[r2SCAN+D4] hcp Ca, (0001) surface, 9.6 Å film (remark: doubtful): density of states within about 0.2 eV of the Fermi level = 1.431 states/eV per atom
[DFT-r2SCAN] TiTaAlN (P-6m2, No. 187), (11-20) surface, 4.5 Å film: density of states within about 0.2 eV of the Fermi level = 0.539 states/eV per atom
[DFT-PBEsol] Ca2Pd6Sb (C2/m, No. 12), (001) surface, 12.1 Å film: density of states within about 0.2 eV of the Fermi level = 0.427 states/eV per atom
[MS-B86bl] AgCd2GaO4 (I-42m): density of states within about 0.2 eV of the Fermi level = 0.240 states/eV per atom